DFT results

transition-state theory on r2SCAN-D4//PBE0-D3(BJ) predicts that the gas-phase reaction Zn(NiPr2)2 → Zn(NHiPr)(NiPr2) + propene (remark: not checked against measurements) has a lg(k∞/s⁻¹) at T = 200 °C of -13.9, a lg(k∞/s⁻¹) at T = 300 °C of -9.1 and a lg(k∞/s⁻¹) at T = 400 °C of -5.6.

PBEsol predicts that an anatase-based superlattice with TiO2 and GeO2 layers parallel to the (001) plane (alternating 1 and 1 cation layers, stress-free, space group I-4m2, axes of the ideal anatase cell with a ≤ b) (remark: the same calculation in PBEsol on the r2SCAN+rVV10 structure missed its lab check) has a high-frequency dielectric constant along a of 5.30, a b-axis optical permittivity of 5.30 and an ε∞ along c of 5.37.

transition-state theory on rev-vdW-DF2//r2SCAN+rVV10 predicts that the reaction Ru(cymene)(chd) → Ru(cymene)* + chd (Ru(cymene)(chd) = (1,3-cyclohexadiene)(p-cymene)ruthenium) on amorphous WO3, OH coverage 4.1 nm⁻² (native WOx model) (1.46 nm² supercell, gas pressure 10 Pa) (remark: this method missed its lab check on sticking probabilities; a lower path may exist; an electron probably moves on adsorption; an upper limit; from a constrained structure, not a true saddle; one patch of a glass that a learned potential made; the adsorbed molecule is an ion; with estimated vibrations) has a log10 of the net rate per site in s⁻¹ at 150 °C, for this reaction in the absence of competing ones of -12.1, a log10 of the net rate per site in s⁻¹ at 250 °C, for this reaction in the absence of competing ones of -10.0, a log10 of the net rate per site in s⁻¹ at 350 °C, for this reaction in the absence of competing ones of -8.6 and a log10 of the net rate per site in s⁻¹ at 450 °C, for this reaction in the absence of competing ones of -7.5.

r2SCAN+rVV10 gives the reaction Si-H* + MoO2Cl2 → Si-MoO2Cl* + HCl (ligand exchange on a hydrogen-ended surface) on Si(110) with one H atom bonded to every first-layer Si atom (1.25 nm² slab cell) a ZPE shift of the forward reaction barrier, from the adsorbed state of -0.08 eV, a zero-point vibrational energy (ZPVE) correction to the TS energy, relative to the separated reactants of -0.06 eV, a ZPE(adsorbed state before reaction) − ZPE(separated reactants) of 0.01 eV and a zero-point vibrational energy (ZPVE) correction to the reaction energy between separated reactants and separated products of -0.05 eV.

transition-state theory on ωB97M-V//PBE0-D3(BJ) predicts that the gas-phase reaction Ir(Me-amd)(chd) + NH3 → Ir(NH2)(chd) + HMe-amd (Me-amd: N,N'-dimethylacetamidinato, chd: 1,3-cyclohexadiene) (remark: not checked against measurements; the saddle lies below the separated products; the reactants first form a complex; the barrier from the reactants' complex may be much higher) has a log10 k_eff (s⁻¹) per molecule at 100 Pa co-reactant pressure and 200 °C of -0.8, a log10 k_eff (s⁻¹) per molecule at 100 Pa co-reactant pressure and 300 °C of 0.9 and a log10 k_eff (s⁻¹) per molecule at 100 Pa co-reactant pressure and 400 °C of 2.1.

r2SCAN+rVV10 on r2SCAN geometries gives (111) cleavage with Si replacing Pt atoms at the fracture plane in platinum (Fm-3m, No. 225) (Si coverage 3.72 atoms nm⁻² or 1 per 4 primitive 1×1 cells, no net cell charge, cleavage through a 2.27 Å interlayer gap) (remark: not checked against measurements) a change in work of separation per Si solute atom vs. the undoped crystal, without surface relaxation of 0.18 eV, a maximum traction under rigid separation (estimated at the r2SCAN peak-traction opening) of 30.6 GPa and a relative change in peak traction compared with the pure crystal, estimated at the r2SCAN peak opening of 2.6 %.

HSE06 gives Hf-site Pt (PtHf) in ordered Hf0.5Zr0.5O2 (Pc, No. 7) (N↑ − N↓ equivalent to 0 μB at q = -2 and 1 μB at q = -3, higher-lying local minimum at q = -3) (remark: one charge is never the lowest (negative U); such energies were too low in their lab check) a vertical photoionization energy for electron emission from charge state -3 of 2.30 eV.

PBEsol predicts that wurtzite AlN with Zn on 8.33% of the cation sites and Ge on 8.33% of the cation sites (stress-free, one quasi-random Al40Zn4Ge4N48 cell) (remark: the same calculation in r2SCAN+rVV10 missed its lab check) has an electromechanical coupling coefficient k_t² of 6.1 %.

ωB97M-V//ωB97X-D3(BJ) gives the formation of the ClCO⁺/H⁻ ion pair in electron collisions with free HCOCl molecules (remark: not checked against measurements) a 0 K thermochemical threshold energy of 11.40 eV.

B2GP-PLYP-D3(BJ)//ωB97X-D3(BJ) predicts that the gas-phase dissociative ionization e⁻ + InF3(NCMe) → InF3⁺ + MeCN + 2 e⁻ (NCMe: acetonitrile) (remark: not checked against measurements) has a 0 K thermochemical threshold energy of 14.33 eV.

PBE0-D3(BJ) gives the gas-phase reaction MgI2 → MgI + I (remark: not checked against measurements) a reaction enthalpy for bond cleavage at 298 K of 316.7 kJ mol⁻¹ and a ΔS(298 K, 1 bar) for the reaction of 128 J/(mol K).

HSE06-D3//r2SCAN+rVV10 gives NO on a hydroxylated hexagonal La2O3(0001) slab with 10.0 surface OH per nm² (associative (non-dissociative) adsorption at 0.83 nm⁻²) (remark: not checked against measurements; one of several forms of this termination; the surface is metastable, as it has a lower form) an Ead (negative values indicate attraction to the surface) of -0.29 eV.

LAK + Landauer transport predicts that the (214) twin boundary in MoSi2 with the C11b structure (remark: the same calculation in r2SCAN missed its lab check on pure metals' clean boundaries; sensitive to the cell, as the crystal has few channels) has a resistance-area product of 10.7 fΩ m², a mean reflection coefficient for electrons of 56.0 % and a ballistic Landauer conductance per unit area of 0.05221 ×10¹⁵ S/m².

a mean-field microkinetic model on RPBE//rev-vdW-DF2 (worse than guessing on published processes) predicts that thermal ALD of Ni2Si on Ni-terminated δ-Ni2Si(100) (axes b < a < c) from Ni(iPr-dad)2, then Si3H8 (doses: 10 Pa for 2 s then 100 Pa for 10 s, with 5 s purges, iPr-dad: 1,4-diisopropyl-1,4-diazabutadiene) (remark: this model missed its lab check; growth from the precursor alone may be false; the model has no sink for the precursor's carbon, so any that stays limits growth; saturation is unsure, as dense layers rebuild the surface; no growth of Ni2Si; that may be false, as this functional puts deposition too far uphill) has a net Ni gain per ALD cycle at a substrate temperature of 100 °C of 0.00 atoms/nm², a net Si gain per ALD cycle at a substrate temperature of 100 °C of 0.00 atoms/nm², a net Ni gain per ALD cycle at a substrate temperature of 200 °C of 0.00 atoms/nm², a net Si gain per ALD cycle at a substrate temperature of 200 °C of 0.00 atoms/nm², a net Ni gain per ALD cycle at a substrate temperature of 300 °C of 0.00 atoms/nm² and a net Si gain per ALD cycle at a substrate temperature of 300 °C of 0.00 atoms/nm².

rev-vdW-DF2 gives HBr* → Br* + H* on Al-terminated Al3Ta(110) (remark: this method missed its lab check) an energy barrier for the surface reaction from the adsorbed initial state of 0.07 eV and a transition-state energy relative to the gas-phase reactant of -0.24 eV.

B3LYP-D4/C-PCM gives the bond-cleaving attack of HF, accompanied by AcOH, on the Si–N bond of the Si3N4 cluster model Si(OH)3-NHSiH3 in water (associative route in 1 M pre-associated etchant with 3 extra explicit solvent waters) (remark: this method missed its lab check; ωB97M-V's Si-N barriers are far below those from measured etch rates) a rise in G at 25 °C evaluated between the same two points as the ωB97M-V barrier of 31.1 kJ mol⁻¹.